Calculated properties

| compound | case | method | remark | result |
|---|---|---|---|---|
| low-density amorphous structure of InGaZnO₄ at 5.24 grams per cubic centimetre | In atom (bonded to 5 O; 2.56 Å from the defect) at an O vacancy with one H 3.9 Å away (charge -1; as H on metal; the missing O was bonded to 2 In and 1 Ga; the metals nearest to the vacant site are In at 1.6 Å, In at 2.0 Å, In at 2.9 Å, In at 3.5 Å and Ga at 3.5 Å) | r²SCAN | such values missed their lab check, which had only other elements; a learned potential made the glass; metals trap two of the electrons, and in HSE06 such forms are almost never as stable as charge +1 | ¹¹⁵In nuclear quadrupole coupling constant (C_Q) 340 MHz; η (EFG) 0.48 |
| adsorbate-free Mo(110) | gain peak (mostly the umbrella of CH3 bonded to two Mo and Pt) in the infrared difference spectrum (after less before, reacting groups only, field normal to the surface, 20 cm-1 line width) of the step Pt(MeCp)Me3 → Pt(MeCp)Me2* + Me*, 1.1 nm² supercell | r2SCAN+rVV10 | not checked against measurements; other bonds also changed, which the equation doesn't show; the product may have lower forms | per-cell gain in infrared absorption intensity, given as that of one equally tall line 2.7 km/mol |
| dissociative electron attachment to gas-phase MoF₅(NiPr₂) yielding F⁻ and MoF₄(NiPr₂) | - | B2GP-PLYP-D3(BJ)//ωB97X-D3(BJ) | not checked against measurements | thermochemical threshold Eth(0 K) 0.11 eV |
| Mo(C₆H₆)(CO)₂···CH₃CH₂I precursor complex on the gas-phase oxidative-addition pathway to Mo(C₂H₅)(C₆H₆)I(CO)₂ | spin singlet | ωB97M-V//ωB97X-D3(BJ) | not checked against measurements | H − H(separated reactants) at 298 K -102.6 kJ/mol |
| a single Ti adatom on Rh(100) | - | transition-state theory on RPBE with r2SCAN+rVV10's prefactor | the same calculation in r2SCAN+rVV10 missed its lab check on barriers; the prefactor is assumed, and may be tenfold off | adatom-surface atom exchange rate per path at 25 °C 9.4e-07 s⁻¹; adatom-surface atom exchange rate per path at 100 °C 0.0047 s⁻¹; adatom-surface atom exchange rate per path at 250 °C 77 s⁻¹; adatom-surface atom exchange rate per path at 400 °C 17000 s⁻¹ |
| dissociation of adsorbed Co(CH₂CHCH₂)(CO)₃ into adsorbed Co(CH₂CHCH)(CO)₃ and H on the Cl-covered, Si-terminated CoSi₂(111) surface (8.1 Cl nm⁻²) | 1.49 nm² surface supercell | harmonic transition-state theory on rev-vdW-DF2 | this method missed its lab check on clean surfaces' barriers; the barrier may be too high, as the path starts above the reactants' lowest state; the layer rearranges into a higher form than its reference, and a lower one may exist; may be too fast, as any rise to the separated fragments isn't counted | log10(sr) at 300 °C, with sr the reactive sticking coefficient without blocking by the layer -18.1 |
| AlI₄ adsorbed on the Al/Cu-terminated (101) surface of θ-CuAl₂ | - | rev-vdW-DF2 | - | Bader charge on the adsorbate (net) -0.60 e; work-function difference between the surface with and without the adsorbate, one adsorbate per 1.41 nm² 0.34 eV; top harmonic vibrational frequency of the adsorbed species 377 cm⁻¹ |
| Ni(iPr-amd)2 adsorbed on Al-terminated NiAl(100) | iPr-amd: N,N'-diisopropylacetamidinate | rev-vdW-DF2 | an adsorbed state has a lower form, perhaps behind a barrier; some starts fell apart, so it may be short-lived | ΔE_ZPE,ads -0.02 eV; Bader charge on the adsorbate (net) -0.17 e; work-function difference between the surface with and without the adsorbate, one adsorbate per 1.49 nm² -0.71 eV; top harmonic vibrational frequency of the adsorbed species 3063 cm⁻¹ |